Computed values

Formula & Case & Method & Remark & Result \\
\hline
monoclinic-phase HfO₂(1̄11) without adsorbates & one impact of a neutral 50 eV Ar atom, θ = 30°, impact parameters 1.97 Å to O at 1.0 Å below the top and 0.48 Å to Hf at 1.5 Å below the top, T = 0 K, depth z positive into the slab from the highest host atom, z < 0 above it & r2SCAN molecular dynamics & one trajectory, not a mean & kinetic energy of the target slab 0.8 fs into the simulation 0.00 eV; kinetic energy of the target slab 5 fs into the simulation 0.00 eV; kinetic energy of the target slab 9.2 fs into the simulation 0.00 eV; kinetic energy of the target slab 13.4 fs into the simulation 0.00 eV; kinetic energy of the target slab 17.6 fs into the simulation 0.03 eV; kinetic energy of the target slab 21.9 fs into the simulation 0.23 eV \\
F/Si(100)-(2×1) (two F per dimer, one on each atom) & one impact of a neutral 5 eV H atom, 0° incidence (along the normal), aimed 0.1 Å from the top Si atom, passing an F 1.5 Å above the top at 0.59 Å and an Si at the top at 0.10 Å, slab temperature 0 K, depths from the uppermost host atom, positive into the slab & r2SCAN molecular dynamics & the total energy wasn't well conserved; one trajectory, not a mean & kinetic energy of the target slab 0.3 fs into the simulation 0.00 eV; kinetic energy of the target slab 2.3 fs into the simulation 0.00 eV; kinetic energy of the target slab 4.4 fs into the simulation 0.00 eV; kinetic energy of the target slab 6.6 fs into the simulation 0.01 eV; kinetic energy of the target slab 9.1 fs into the simulation 0.21 eV; kinetic energy of the target slab 11.6 fs into the simulation 0.52 eV \\
adsorbate-free buckled-dimer Ge(100)-p(2×2) surface & one impact of a neutral 25 eV Ar atom, 0° off normal, aimed 0.1 Å from the uppermost Ge, initial line of flight 0.10 Å from top Ge and 1.87 Å from Ge at depth 1.6 Å, T_sub = 0 K, depth w.r.t. the uppermost host atom (+ below, − above) & r2SCAN molecular dynamics & one trajectory, not a mean & kinetic energy of the target slab 54.9 fs into the simulation 20.91 eV; kinetic energy of the target slab 74.8 fs into the simulation 12.94 eV; kinetic energy of the target slab 116.4 fs into the simulation 12.90 eV; kinetic energy of the target slab 494.4 fs into the simulation 4.52 eV \\
bare Al₂O₃(0001) in the α phase & one impact of a neutral 25 eV Ar atom, incident along the normal, aimed at a point 0.1 Å from the highest Al atom, on a line that passes 0.10 Å from Al at the top and 1.61 Å from O 0.1 Å below the top, slab at 0 K, depths below the host's highest atom, negative above it & r2SCAN molecular dynamics & one trajectory, not a mean & kinetic energy of the target slab 87.6 fs into the simulation 8.55 eV; kinetic energy of the target slab 108.6 fs into the simulation 7.04 eV; kinetic energy of the target slab 129.6 fs into the simulation 7.13 eV; kinetic energy of the target slab 150.6 fs into the simulation 7.76 eV; kinetic energy of the target slab 171.6 fs into the simulation 5.66 eV; kinetic energy of the target slab 213.6 fs into the simulation 5.12 eV \\
amorphous SiO₂ with a free OH surface concentration of 1.4 × 10¹⁴ cm⁻² & one impact of a neutral 5 eV F atom, incident along the normal, aimed at a point 0.1 Å from the highest Si atom, on a line that passes 1.28 Å from O at the top and 1.96 Å from H 0.1 Å above the top, slab at 0 K, depths below the host's highest atom, negative above it & r2SCAN molecular dynamics & the total energy wasn't well conserved; one trajectory, not a mean; a learned potential made the glass & kinetic energy of the target slab 1.3 fs into the simulation 0.00 eV; kinetic energy of the target slab 9.9 fs into the simulation 0.02 eV; kinetic energy of the target slab 18.5 fs into the simulation 0.07 eV; kinetic energy of the target slab 28 fs into the simulation 1.15 eV; kinetic energy of the target slab 34 fs into the simulation 2.14 eV; kinetic energy of the target slab 47.5 fs into the simulation 2.66 eV \\
bare Si0.5Ge0.5(100), with buckled dimers (p(2×2)) & one impact of a neutral 35 eV Ar atom, incident along the normal, aimed at a point 0.1 Å from the middle of the widest gap between the top atoms, on a line that passes 0.51 Å from Ge 2.9 Å below the top and 1.52 Å from Ge 4.3 Å below the top, slab at 0 K, depths below the host's highest atom, negative above it & r2SCAN molecular dynamics & one trajectory, not a mean & kinetic energy of the target slab 196.3 fs into the simulation 4.93 eV; kinetic energy of the target slab 448.3 fs into the simulation 5.84 eV \\
bare Ru(0001) & one impact of a neutral 75 eV Ar atom, incident along the normal, on a line that passes 0.77 Å from Ru at the top and 1.30 Å from Ru 2.0 Å below the top, slab at 0 K, depths below the host's highest atom, negative above it & r2SCAN molecular dynamics & one trajectory, not a mean & kinetic energy of the target slab 133.5 fs into the simulation 15.13 eV; kinetic energy of the target slab 555.3 fs into the simulation 8.74 eV \\
bare TiN(100) & one impact of a neutral 25 eV Cl atom, incident along the normal, aimed at a point 0.1 Å from the highest Ti atom, on a line that passes 0.10 Å from Ti 0.2 Å below the top and 0.10 Å from N 2.2 Å below the top, slab at 0 K, depths below the host's highest atom, negative above it & r2SCAN molecular dynamics & one trajectory, not a mean & kinetic energy of the target slab 44.7 fs into the simulation 8.92 eV; kinetic energy of the target slab 86 fs into the simulation 12.87 eV; kinetic energy of the target slab 209.4 fs into the simulation 6.72 eV \\
reconstructed clean β-Si₃N₄(0001) & one impact of a neutral 50 eV Ar atom, θ = 75°, impact parameters 1.55 Å to N at 0.5 Å below the top and 1.64 Å to Si at 0.9 Å below the top, T = 0 K, depth z positive into the slab from the highest host atom, z < 0 above it & r2SCAN molecular dynamics & one trajectory, not a mean & kinetic energy of the target slab 168.1 fs into the simulation 3.61 eV \\
Cl-covered Cu(111) (9.1 Cl nm⁻², added to the bare surface) & one impact of a neutral 15 eV Ar atom, incident along the normal, aimed at a point 0.1 Å from the highest atom, which is Cl, on a line that passes 0.11 Å from Cl 1.6 Å above the top and 1.10 Å from Cu 0.4 Å below the top, slab at 0 K, depths below the host's highest atom, negative above it & r2SCAN molecular dynamics & one trajectory, not a mean & kinetic energy of the target slab 1.3 fs into the simulation 0.00 eV; kinetic energy of the target slab 8.9 fs into the simulation 0.00 eV; kinetic energy of the target slab 16.7 fs into the simulation 0.02 eV; kinetic energy of the target slab 25.1 fs into the simulation 0.91 eV; kinetic energy of the target slab 29.5 fs into the simulation 2.96 eV; kinetic energy of the target slab 58.3 fs into the simulation 8.72 eV \\
monolayer hexagonal BN (h-BN), freestanding & one impact of a neutral 25 eV Cl atom, 0° (normal) incidence, 0.71 Å from B and 0.73 Å from N, both at zero depth, 0 K, depth below the topmost host atom, negative for positions above it & r2SCAN molecular dynamics & one trajectory, not a mean & kinetic energy of the target slab 323.4 fs into the simulation 10.61 eV; kinetic energy of the target slab 364.9 fs into the simulation 9.33 eV \\